At the r2SCAN+rVV10 level, CdNO3Br in Pna21, orthorhombic shows an εs of 7.
At the r2SCAN meta-GGA level, AlSnO(BO3) in Pnma shows a cell volume per atom of 11 A^3/atom.